SiClI₂_ads → SiI₂_ads + Cl_ads on silicon-terminated TaSi₂(101̄2)
functional: RPBE//rev-vdW-DF2
activation barrier from the adsorbed reactant: 0.36 eV

reaction Mo((CH3)3CN)2(N(CH3)2)2(NH2)* → Mo((CH3)3CN)2(N(CH3)2)2* + NH2* on Mo/N-terminated β-Mo2N(001)
functional: RPBE//rev-vdW-DF2
activation barrier from the adsorbed reactant: 0.31 eV

the reaction Mo(CH3NCH2)(N(CH3)2)3* → Mo(N(CH3)2)3* + CH3NCH2* on Si-terminated tetragonal MoSi2(112)
functional: RPBE//rev-vdW-DF2
remark: the saddle has no imaginary mode on a rigid slab; the surface itself rearranges
activation barrier from the adsorbed reactant: 0.73 eV

the reaction CH2CHCH* → CH2CHC* + H* on Rh(111)
functional: optB88-vdW//rev-vdW-DF2
remark: the same calculation in rev-vdW-DF2 missed its lab check
activation barrier from the adsorbed reactant: 0.40 eV

SiH₃N(CH₃)₂* → N(CH₃)₂* + SiH₃* on Si-terminated C54-TiSi₂(111)
functional: rev-vdW-DF2
remark: this method missed its lab check; only an estimate, as no saddle converged
activation barrier from the adsorbed reactant: 0.35 eV
energy of the transition state relative to the gas-phase reactant: -0.68 eV

the reaction Ti(HBr)NBr* → TiNBr* + HBr* on N/Ti-terminated TiN(100)
functional: RPBE//rev-vdW-DF2
remark: freeing the products takes more than this barrier; the barrier may be far too high, as the path may not begin at the reactant's lowest pose; only an estimate, as no saddle converged; a reactant or product has no intact minimum
activation barrier from the adsorbed reactant: 0.24 eV

the reaction Al(N(CH3)2)3Br* → Al(N(CH3)2)2Br* + N(CH3)2* on Al-terminated Al3Ti(110)
functional: RPBE//rev-vdW-DF2
activation barrier from the adsorbed reactant: 0.43 eV

reaction WH2Cp2* → WH2(Cp)* + (Cp)* on W(110)
functional: RPBE//rev-vdW-DF2
remark: the barrier may be too low, as DFT didn't follow the whole path; the barrier may be far too high, as the path may not begin at the reactant's lowest pose; it probably has a faster way to split
activation barrier from the adsorbed reactant: 0.40 eV
energy of the transition state relative to the gas-phase reactant: -2.42 eV